{"formula": "gas-phase ion-pair formation e⁻ + GeH3(iPr) → GeH2(iPr)⁺ + H⁻ + e⁻", "xc": "CCSD(T)//ωB97X-D3(BJ)", "remark": "not checked against measurements", "thermochemical threshold energy at 0 K [eV]": 10.00}
{"formula": "α-aluminum oxide", "case": "Ruᵢ, minimum-energy configuration at every charge state", "xc": "DD-r²SCAN", "remark": "the supercell may bias an open shell's anisotropy; not checked against measurements", "slope of the formation energy with tensile biaxial strain in the (001) plane (charge +3, Fermi level at the valence band top) [meV/%]": -12, "slope of the formation energy with tensile strain under uniaxial stress along [100] (charge +3, Fermi level at the valence band top) [meV/%]": -4}
{"formula": "indium zinc oxide (amorphous, 1 In per 3 Zn)", "case": "O atom (bonded to 1 In and 2 Zn; 3.56 Å from the defect) at interstitial H (charge -1; as H on metal; nearest metals Zn at 1.7 Å, Zn at 1.7 Å, Zn at 2.9 Å, In at 2.9 Å and Zn at 3.1 Å)", "xc": "r2SCAN meta-GGA", "remark": "such values missed their lab check; a learned potential made the glass; usually not the lowest form at this charge", "quadrupole coupling C_Q of ¹⁷O [MHz]": 3.71, "field-gradient asymmetry η": 0.73}
{"formula": "4H-silicon carbide", "case": "Sᵢ, lowest-energy state along the hop path", "xc": "DFT (PBEsol)", "remark": "a rival form or path lies close; not checked against measurements", "lowest principal value of the elastic dipole (positive if it expands the crystal) (charge 0) [eV]": 10.8, "middle principal value of the elastic dipole (positive if it expands the crystal) (charge 0) [eV]": 21.3, "highest principal value of the elastic dipole (positive if it expands the crystal) (charge 0) [eV]": 40.8}
{"formula": "splitting of chemisorbed SiHCl₂ into adsorbed SiCl₂ and a hydrogen adatom on Si-terminated NiSi₂(111)", "xc": "rev-vdW-DF2", "Si-H distance in the transition state (breaking bond) [Å]": 1.76, "magnitude of the transition state's imaginary frequency (rigid slab) [cm-1]": 129, "net Bader charge on the adsorbate in the transition state [e]": -0.46, "zero-point correction to the forward barrier [eV]": -0.08}
{"formula": "aqueous-phase reaction between NH₂OH and Si(OH)₃(OB(OH)₂) producing B(OH)₂(ONH₂) and Si(OH)₄", "case": "1 M in pure H2O, no dissociation, no explicit solvent waters", "xc": "DLPNO-CCSD(T)/CBS//B3LYP-D4 plus ωB97M-V/SMD solvation", "remark": "checked against only a few measurements", "Gibbs energy of reaction at 25 °C [kJ/mol]": -4.7}
{"formula": "an isolated pair of neutral Be and W atoms", "case": "lowest electronic state found, positive if the W end is positive", "xc": "scalar-relativistic r²SCAN", "dipole moment (0.15 Å apart) [D]": 0.14, "dipole moment (0.2 Å apart) [D]": 0.21, "dipole moment (0.25 Å apart) [D]": 0.64, "dipole moment (0.3 Å apart) [D]": 0.85, "dipole moment (0.35 Å apart) [D]": 1.03, "dipole moment (0.4 Å apart) [D]": 1.21}
{"formula": "a single Cu adatom on Pt(111)", "xc": "DFT (PBEsol)", "remark": "the same calculation in r2SCAN+rVV10 missed its lab check on barriers", "hopping diffusion barrier in the easiest direction [eV]": 0.194}
{"formula": "β-Si3N4(0001) with 6.0 OH and 6.0 NH per nm², carrying the product of O-H* + MoCl5 → O-MoCl4* + HCl", "case": "reaction MoCl4* + H2 → MoHCl3* + HCl, lateral cell area 1.50 nm², under 10 Pa of gas", "xc": "transition-state theory on optB88-vdW//r²SCAN+rVV10", "remark": "not checked against measurements; the precursor's own reaction is doubtful; the slab has a lower form", "Arrhenius activation energy of the reaction from the adsorbed state (250 °C) [eV]": 1.04, "log10 of the rate constant of the reaction from the adsorbed state in s⁻¹ (250 °C)": -1.5, "log10 of the reverse rate constant in s⁻¹ (250 °C)": 8.6, "Arrhenius activation energy of desorption of the gaseous product (250 °C) [eV]": 0.30, "log10 of the rate constant of desorption of the gaseous product in s⁻¹ (250 °C)": 12.0, "log10 of the reaction probability per collision (250 °C)": -13.6}
{"formula": "amorphous In-Zn oxide (In:Zn = 1:5)", "case": "O atom (bonded to 1 In and 3 Zn at 1.97 to 2.17 Å), defect-free, quenched sample 2", "xc": "r2SCAN meta-GGA", "remark": "such values missed their lab check; a learned potential made the glass; the sign means little, as η is near 1", "quadrupole coupling C_Q of ¹⁷O [MHz]": -3.65, "field-gradient asymmetry η": 0.92}
{"formula": "low-cristobalite SiO₂ (101) facet terminated by single silanols at 4.9/nm²", "case": "surface Si atom (bonded to 3 O, and to F of the adsorbate; 1.8 Å below the adsorbate-free surface's top heavy atom) beside reacted ClF3 (split into ClF2HO (with OH from the slab, with no bond to the surface) and F (on Si)), adsorption density 0.61 nm⁻²", "xc": "HSE06 ΔSCF on r²SCAN+rVV10 geometries", "remark": "its lab check passed, but had no case like this; other products may be lower", "core-level Si 2p3/2 binding energy (from the vacuum level of the adsorbate-free surface, calibrated to one measured line) [eV]": 109.17, "core-level Si 2p3/2 binding-energy shift (relative to the substrate's own line) [eV]": 0.48}
{"formula": "gas-phase dissociative ionization e⁻ + HfF3(NMe2) → HfF2(NMe2) + F⁺ + 2 e⁻", "xc": "ωB97M-V//ωB97X-D3(BJ)", "remark": "not checked against measurements", "thermochemical threshold energy at 0 K [eV]": 24.33}